crystal & symmetry & system & functional & remark & result \\
\hline
rhombohedral Au$_3$Ca$_4$Rh & R-3m & neutral rhodium-on-gold antisite (14-fold site), 32-atom host supercell, chemical potentials taken from the elemental phases & GGA-PBEsol & doubtful & formation energy E$_f$ 0.91 eV \\
hexagonal AlAsC$_2$Mn$_4$(11-20) surface & P-6m2 & 4.4 Å slab & HISS & - & net magnetization 1.61 Bohr magnetons per atom \\
tetragonal AgCoCu$_4$(110) surface & P4mm & 5.5 Å slab & HSE06 & - & DOS within ~0.2 eV of E$_F$ 0.258 states/eV per atom; largest local magnetic moment (spin contribution) 2.074 Bohr magnetons \\
tetragonal zirconium silicon sulfide & P4/nmm & antimony dopant on a silicon site, substituted fraction x = 1/8 & PET-OMat-S (machine-learned potential) & - & substitution energy 1.26 eV \\
SrCa3O12 & C2 & - & LDA & doubtful: it includes the strain energy of another functional's geometry & energy relative to the composition-weighted average of SrO$_3$ and CaO$_3$ in their Aea2 forms 2.200 meV per atom \\
SrPbHf2O6 & Amm2 & N substituting for O (site 4 of 4), 1 in 18 & GW (G₀W₀@r²SCAN) & doubtful & computed widest band gap in the vicinity of the Fermi level 2.155 eV \\
Cd4Zn3S6Se & R3m & neutral S vacancy (site 5 of 6), 42-atom cell, from the pure elements & HSE06 & - & formation energy E$_f$ 4.05 eV \\
tetragonal CrO$_5$P & P4/n & - & r²SCAN & doubtful & hole effective mass (harmonic mean over directions) 4.457 mₑ \\
orthorhombic Fe$_5$Ni$_3$ & Cmmm & neutral nickel vacancy (next to 10 Fe and 2 Ni), cell size N$_{atoms}$ = 32 & GGA-PBEsol & - & mean outward NN displacement Δr around the defect -0.029 Å; maximum host-atom displacement Δr$_{max}$ 0.094 Å \\
Ta5W4Ru & P4/mmm & (110) surface, 6.8 Å film & rev-vdW-DF2 & - & DOS within ~0.2 eV of E$_F$ 1.018 states/eV per atom \\
CrB-type nickel monoboride & - & neutral helium in an interstitial position, supercell of 24 atoms, under boron-rich conditions & GGA-PBEsol & - & formation energy E$_f$ 5.94 eV \\
tetragonal Al$_4$CoRu$_3$ & P4/mmm & nickel dopant on a cobalt site, substituted fraction x = 1/4 & r²SCAN & - & DOS within ~0.4 eV of E$_F$ 0.637 states/eV per atom \\
orthorhombic As$_3$Ga$_2$In$_3$Sb$_2$ & F222 & iron dopant on a gallium site, substituted fraction x = 1/6 & r²SCAN & - & unit cell dimension a 6.103 Å; unit cell dimension b 6.102 Å; unit-cell parameter c 30.69 Å; average distance from the dopant site to its 4 nearest neighbors 2.551 Å; volume change per atom -0.317 % \\
tetragonal Al$_3$LaSc$_2$(110) surface & P4/mmm & 9.8 Å slab & r²SCAN+SOC & - & γ$_{surf}$ 1.08 J/m² \\
HfSSe$_9$Sn$_4$ & - & aluminum dopant on a tin site (site 2 of 4) in a sheet, dopant: Al, 12.5% & r²SCAN+rVV10 & doubtful & total spin moment m$_s$ of the cell 0.337 Bohr magnetons; largest local magnetic moment (spin contribution) 0.064 Bohr magnetons \\
tetragonal lanthanum orthovanadate(001) surface & I4$_1$/a & 14.8 Å slab & HSE06 & - & average distance from each atom to its closest neighbor 1.829 Å; slab thickness d between the centres of the outermost atoms 13.66 Å; smallest interatomic separation 1.671 Å \\